crystal & symmetry & case & theory & result \\
\hline
rhombohedral ScFeCl$_{6}$ & R3 & 2D sheet, 1 layer thick & LAK & E$_{vac}$ − E$_{VBM}$ 8.27 eV \\
wurtzite mercury telluride & - & (10-10)-oriented surface, d$_{slab}$ = 12.0 Å & DFT-r2SCAN & avg. NN distance r$_{NN}$ 2.798 Å; distance between the top and bottom atomic planes of the slab 9.872 Å; shortest interatomic distance 2.731 Å \\
beta-germanium nitride & P6$_{3}$/m & (0001)-oriented surface, d$_{slab}$ = 7.8 Å & PBE+D3 & calculated minimum direct band gap 0.607 eV \\
rhombohedral PbMgSeTe & R3m & (11-20)-oriented surface, d$_{slab}$ = 6.4 Å & DFT-PBE & electron affinity (EA) 3.86 eV \\
CuNi3Al4 & Im-3m & - & DFT (LDA) & DOS within ~0.4 eV of E$_{F}$ 0.330 states/eV per atom \\
rhombohedral In$_{5}$P$_{3}$As$_{2}$ & R3m & (11-20)-oriented surface, d$_{slab}$ = 6.3 Å & DFT-PBEsol & specific surface energy 0.65 J m⁻² \\
monoclinic CoPdGe$_{2}$ & P2$_{1}$ & - & DFT-PBE & DOS within ~0.2 eV of E$_{F}$ 0.512 states/eV per atom \\
triclinic HfTaCN & P1 & zirconium incorporated on the hafnium sublattice (site 2 of 3), 1 of 6 replaced & DFT-PBE & DOS within ~0.4 eV of E$_{F}$ 0.252 states/eV per atom \\